[PET-MAD-S 1.6 (machine-learned potential)] orthorhombic PbSr3S4 [No. 47]: heat of formation = -2.06 eV/atom
[N12] hexagonal CaBaO2 [No. 194]: heat of formation = -2.59 eV/atom
[GW (G0W0 from HSE06)] NaK3TiS4 [P-43m], on the lattice of NaAg3TiS4: calculated smallest valence-to-conduction band gap at the same k-point = 3.502 eV
[PET-OMat-S (machine-learned potential)] rhombohedral Al2GaGe [No. 160]: C44 = 23.60 GPa, polycrystalline Poisson's ratio ν (Hill average) = 0.361, polycrystalline P-wave velocity = 4.401 km s⁻¹, v_t (polycrystal) = 2.053 km s⁻¹, Debye temperature Θ_D from the average sound velocity = 255.8 K
[vdW-DF3-opt1] NbIrP [P-62m]: mean density of states in a window of roughly ±0.2 eV centred on E_F = 0.710 states/eV per atom
[optB88-vdW] orthorhombic VZr2B4 [No. 71], on the lattice of Ta2VB4: mean density of states in a window of roughly ±0.2 eV centred on E_F = 0.371 states/eV per atom
[PBEsol] monoclinic Hg4Mg2Se5S [No. 8]: cell volume per atom = 27.3 Å³ per atom
[N12] cubic AlLiRb2F6 [No. 225] (remark: without LO-TO splitting): top zone-centre optical mode = 542 cm-1